Simulation summary

compound; case; functional; remark; result
C in place of one Ru atom in the top plane of the Ru(10-10) surface; C relaxes off the site; RPBE on rescaled rev-vdW-DF2 geometries; the same calculation in rev-vdW-DF2 missed its lab check on pure metals; "substitution energy of C for Ru (C referenced to gas-phase CH4 minus 2 H2, Ru to solid Ru) 2.79 eV; energy of the impurity at this site relative to the same kind of site 4.6 Å deep (negative means more stable here) -1.88 eV"
Ni-doped stepped Mo(321) (one dopant atom on the Mo site 2.3 Å below the surface); -; r2SCAN+rVV10 on rescaled rev-vdW-DF2 geometries; the same calculation in rev-vdW-DF2 missed its lab check on pure metals; "substitution energy relative to bulk Mo and ferromagnetic bulk Ni 1.11 eV; energy of the impurity at this site relative to the same kind of site 4.0 Å deep (negative means more stable here) 0.11 eV"
Cl_Si defect in the topmost plane of the Si-terminated (10-12) surface of NbSi2; Cl shifts off the site during geometry optimization; BEEF-vdW on rescaled rev-vdW-DF2 geometries; the same calculation in rev-vdW-DF2 missed its lab check on pure metals; "substitution energy ΔE_sub (Cl source: HCl gas minus 0.5 H2, Si sink: solid Si) -0.91 eV; energy of the impurity at this site relative to the same kind of site 4.1 Å deep (negative means more stable here) -4.01 eV"
single Pt_Si defect 4.4 Å beneath the Si-terminated (111) surface of C54-TiSi2; cell edges a₀ < b₀ < c₀; r2SCAN+rVV10 on rescaled rev-vdW-DF2 geometries; "the same calculation in rev-vdW-DF2 missed its lab check on pure metals; the clean surface is partly reconstructed"; substitution energy of Pt for Si relative to bulk Pt and bulk Si 0.28 eV
Mo in place of one Al atom 4.2 Å below the Al/Ni-terminated NiAl(110) surface; -; RPBE on rescaled rev-vdW-DF2 geometries; the same calculation in rev-vdW-DF2 missed its lab check on pure metals; substitution energy of Mo for Al relative to bulk Mo and bulk Al 2.23 eV
Hf in place of one Si atom 5.1 Å below the Si-terminated PtSi(011) surface; axes b < a < c; BEEF-vdW on rescaled rev-vdW-DF2 geometries; the same calculation in rev-vdW-DF2 missed its lab check on pure metals; substitution energy of Hf for Si relative to bulk Hf and bulk Si 0.21 eV
TaSi2(10-12) slab with one Zn atom substituted at the Ta site 4.2 Å below its Si-terminated surface; -; RPBE on rescaled rev-vdW-DF2 geometries; the same calculation in rev-vdW-DF2 missed its lab check on pure metals; substitution energy of Zn for Ta relative to bulk Zn and bulk Ta 3.60 eV
single Cl-for-Mo substitution 2.3 Å deep in the Mo/Si-terminated (110) slab of tetragonal MoSi2; Cl shifts off the site during geometry optimization; rev-vdW-DF2; "this method missed its lab check on pure metals; a host atom moved far off its site; metastable, as a structure with a displaced host atom lies over 1 eV lower"; "substitution energy ΔE_sub (Cl source: HCl gas minus 0.5 H2, Mo sink: solid Mo) 6.09 eV; energy of the impurity at this site relative to the same kind of site 4.6 Å deep (negative means more stable here) -0.46 eV"
Sn in place of one Rh atom in the top plane of the stepped Rh(211) surface; -; RPBE on rescaled rev-vdW-DF2 geometries; the same calculation in rev-vdW-DF2 missed its lab check on pure metals; "Sn-for-Rh substitution energy vs. α-Sn(s) and Rh(s) -2.21 eV; energy of the impurity at this site relative to the same kind of site 4.5 Å deep (negative means more stable here) -1.86 eV"
one P-for-Si substitution 5.3 Å deep in ZrSi2(021) with Si termination; axes c < a < b; RPBE on rescaled rev-vdW-DF2 geometries; the same calculation in rev-vdW-DF2 missed its lab check on pure metals; formation energy of substitutional P at the Si site relative to PH3(g) − 3/2 H2(g) and Si(s) -0.10 eV
As in place of one Co atom 0.7 Å below the Si-terminated CoSi2(111) surface; As relaxes off the site; r2SCAN+rVV10 on rescaled rev-vdW-DF2 geometries; "the same calculation in rev-vdW-DF2 missed its lab check on pure metals; the thin clean slab is slightly more stable with its upper planes slid"; "formation energy of substitutional As on the Co site relative to AsH3(g) − 3/2 H2(g) and ferromagnetic Co(s) 0.20 eV; energy of the impurity at this site relative to the same kind of site 3.8 Å deep (negative means more stable here) -1.25 eV"
one molybdenum atom incorporated on the iridium sublattice of IrAl at 0.3 Å below the Al/Ir-terminated (110) face; -; rev-vdW-DF2; "this method missed its lab check on pure metals; run without spin, though it may be magnetic"; "substitution energy of Mo for Ir relative to bulk Mo and bulk Ir 1.96 eV; energy of the impurity at this site relative to the same kind of site 4.4 Å deep (negative means more stable here) -0.20 eV"
C in place of one Ta atom 3.7 Å below the N-terminated ε-TaN(10-11) surface; C relaxes off the site; rev-vdW-DF2; "this method missed its lab check on pure metals; metastable, as a structure with a displaced host atom lies over 1 eV lower"; substitution energy of C for Ta (C referenced to gas-phase CH4 minus 2 H2, Ta to solid Ta) 8.44 eV
I in place of one Al atom 5.3 Å below the Al-terminated Al3Ta(110) surface; -; BEEF-vdW on rescaled rev-vdW-DF2 geometries; the same calculation in rev-vdW-DF2 missed its lab check on pure metals; substitution energy ΔE_sub (I source: HI gas minus 0.5 H2, Al sink: solid Al) 4.32 eV
W in place of one Si atom 5.0 Å below the Ni/Si-terminated NiSi(010) surface; axes b < a < c; RPBE on rescaled rev-vdW-DF2 geometries; the same calculation in rev-vdW-DF2 missed its lab check on pure metals; substitution energy of W for Si relative to bulk W and bulk Si 3.13 eV
copper replacing one host atom in the outermost plane of the tungsten (100) surface; -; r2SCAN+rVV10 on rescaled rev-vdW-DF2 geometries; "the same calculation in rev-vdW-DF2 missed its lab check on pure metals; a whole plane shifted sideways, so it may depend on the slab's size"; "substitution energy of Cu for W relative to bulk Cu and bulk W -0.30 eV; energy of the impurity at this site relative to the same kind of site 4.6 Å deep (negative means more stable here) -2.07 eV"
O in place of one Ir atom 2.2 Å below the stepped Ir(211) surface; O relaxes off the site; r2SCAN+rVV10 on rescaled rev-vdW-DF2 geometries; "the same calculation in rev-vdW-DF2 missed its lab check on pure metals; metastable, as the impurity lies over 1 eV lower away from the site"; "substitution energy of O for Ir (O referenced to gas-phase H2O minus H2, Ir to solid Ir) 3.49 eV; energy of the impurity at this site relative to the same kind of site 4.6 Å deep (negative means more stable here) -0.70 eV"
I substituting for one Pd atom at a depth of 2.3 Å in Pd(111); -; RPBE on rescaled rev-vdW-DF2 geometries; the same calculation in rev-vdW-DF2 missed its lab check on pure metals; "substitution energy ΔE_sub (I source: HI gas minus 0.5 H2, Pd sink: solid Pd) 0.74 eV; energy of the impurity at this site relative to the same kind of site 4.5 Å deep (negative means more stable here) -0.09 eV"
one platinum atom incorporated on the silicon sublattice of CoSi at 4.4 Å below the Co/Si-terminated (100) face; -; rev-vdW-DF2; "this method missed its lab check on pure metals; the clean slab may be magnetic"; substitution energy of Pt for Si relative to bulk Pt and bulk Si 2.12 eV
Mo in place of one Al atom in the top plane of the Al(111) surface; -; rev-vdW-DF2; this method missed its lab check on pure metals; "substitution energy of Mo for Al relative to bulk Mo and bulk Al -0.05 eV; energy of the impurity at this site relative to the same kind of site 4.7 Å deep (negative means more stable here) 0.81 eV"
Mo3Si(110) slab with one In atom substituted at the Mo site 0.6 Å below its Si-terminated surface; -; rev-vdW-DF2; this method missed its lab check on pure metals; "formation energy of substitutional In at the Mo site relative to InH3(g) − 3/2 H2(g) and Mo(s) -1.37 eV; energy of the impurity at this site relative to the same kind of site 4.1 Å deep (negative means more stable here) -2.13 eV"
O in place of one Al atom in the top plane of the Al/Sc-terminated Al3Sc(111) surface; O relaxes off the site; rev-vdW-DF2; "this method missed its lab check on pure metals; metastable, as a structure with a displaced host atom lies lower"; "substitution energy of O for Al (O referenced to gas-phase H2O minus H2, Al to solid Al) -0.51 eV; energy of the impurity at this site relative to the same kind of site 4.9 Å deep (negative means more stable here) -0.76 eV"
F in place of one Ru atom 4.2 Å below the Al/Ru-terminated RuAl(110) surface; F relaxes off the site; rev-vdW-DF2; this method missed its lab check on pure metals; substitution energy ΔE_sub (F source: HF gas minus 0.5 H2, Ru sink: solid Ru) 2.33 eV
Mn substituting for one Cu atom at a depth of 1.2 Å in Cu(110); -; r2SCAN+rVV10 on rescaled rev-vdW-DF2 geometries; the same calculation in rev-vdW-DF2 missed its lab check on pure metals; "E_f(Mn_Cu) referenced to a free Mn atom and solid Cu -3.39 eV; energy of the impurity at this site relative to the same kind of site 3.7 Å deep (negative means more stable here) -0.10 eV"
B in place of one Si atom in the top plane of the Si-terminated MnP-type RhSi(011) surface; axes b < a < c; r2SCAN+rVV10 on rescaled rev-vdW-DF2 geometries; the same calculation in rev-vdW-DF2 missed its lab check on pure metals; "formation energy of substitutional B at the Si site relative to BH3(g) − 3/2 H2(g) and Si(s) 0.33 eV; energy of the impurity at this site relative to the same kind of site 4.2 Å deep (negative means more stable here) -0.61 eV"